compound	symmetry	case	functional	result	experiment
BaSe (barium selenide)	Cmcm	-	r²SCAN+rVV10	E_f -2.25 eV/atom	BaSe (Fm-3m): formation enthalpy = -378.7 kJ/mol (single crystal, 298.15 K, re-evaluated early data, solution calorimetry)
orthorhombic Y2TiO5	-	-	DFT-r2SCAN	calculated minimum direct energy gap 4.02 eV	-
K2Nb4O11	P1	-	DFT-r2SCAN	shear elastic modulus 58 GPa; Young modulus 153 GPa	-
Bi2ZnZrO6	P21/c	-	r²SCAN+rVV10	E_f -2.12 eV/atom	-
WAsO4	C2/m	-	r²SCAN+rVV10	E_f -1.85 eV/atom	-
VO(PO4) (vanadyl phosphate)	P4/n	-	r²SCAN+rVV10	volumetric mass density 3.51 g/cm³; crystal binding energy relative to isolated atoms 5.72 eV/atom	-
Cs7Sc4VS12	P3m1	(11-20) surface	DFT-r2SCAN	surface energy σ 0.23 J/m²	-
TlSbSeS (001) surface	P21/m	-	r²SCAN+rVV10	surface energy σ 0.21 J/m²	-
CrTiO4	Cc	transition: Curie	HSE06 fit to orders, Monte Carlo	HSE06 Curie temperature by total-energy mapping 99 K	-
AgSbTe3	R-3m	-	r²SCAN+rVV10	cell volume per atom 28.4 Å^3/atom	-
ThCuSbSe	P21/c	-	DFT-HSE06	calculated bandgap energy 0.00 eV	-
Co3NiAlSi3 (100) surface	P21	spin-restricted	DFT-r2SCAN	surface energy σ 2.02 J/m²	-